{"formula": "BeZnGe2Bi4", "sg": "I-4", "xc": "DFT (PBEsol)", "calculated band gap [eV]": 0.0}
{"formula": "BaMg2PAs", "sg": "P3m1", "xc": "hybrid DFT (HSE06)", "calculated band gap [eV]": 1.7}
{"formula": "TaMoCuPt intermetallic", "sg": "Pmmm", "xc": "hybrid DFT (HSE06)", "calculated band gap [eV]": 0.0}
{"formula": "RbBiSTe", "sg": "R3m", "xc": "TASK", "calculated band gap [eV]": 2.3}
{"formula": "Sc2ZnIn intermetallic", "sg": "P4/mmm", "case": "+4.5% shear strain between [100] and [001]", "xc": "DFT (LDA)", "calculated band gap [eV]": 0.0}
{"formula": "GaPbIO6", "sg": "P312", "xc": "hybrid DFT (HSE06)", "calculated band gap [eV]": 3.1}
{"formula": "AlBN2", "sg": "R3m", "case": "+0.75% shear strain between [1-100] and [0001]", "xc": "evGW0@r2SCAN", "calculated band gap [eV]": 4.4}
{"formula": "K2CaSnO4", "sg": "P2/m", "xc": "hybrid DFT (HSE06)", "calculated band gap [eV]": 3.7}
{"formula": "ZnZrNi2 intermetallic", "sg": "P4/mmm", "xc": "DFT (r2SCAN)", "calculated band gap [eV]": 0.0}
{"formula": "SnGeSe4", "sg": "C2/m", "case": "-1.5% biaxial strain in the (100) plane", "xc": "N12-SX", "calculated band gap [eV]": 0.7}
{"formula": "indium gallium aluminum antimonide (InGa2AlSb4)", "sg": "Amm2", "xc": "DFT (r2SCAN)", "calculated band gap [eV]": 0.4}
{"formula": "LiGaI4", "sg": "I-4", "xc": "HSEsol", "calculated band gap [eV]": 3.7}
{"formula": "VFe4AlGe2", "sg": "R-3m", "case": "on the lattice of VFe4AlSi2", "xc": "hybrid DFT (HSE06)", "calculated band gap [eV]": 1.3}
{"formula": "Sr2LaYAg2Se6", "sg": "Cm", "case": "on the lattice of Sr2YLuAg2Se6", "xc": "hybrid DFT (HSE06)", "calculated band gap [eV]": 1.3}
{"formula": "PbZrP2O8", "sg": "P-3m1", "case": "on the lattice of BaZrP2O8", "xc": "DFT (r2SCAN)", "calculated band gap [eV]": 4.5}
{"formula": "Ag2TeI4", "sg": "I4/m", "xc": "SOGGA11-X", "calculated band gap [eV]": 4.1}